GGA-PBE gives lutetium scandate (LuScO$_{3}$) (P3m1) (remark: without LO-TO splitting) a highest zone-center phonon frequency of 536 cm⁻¹.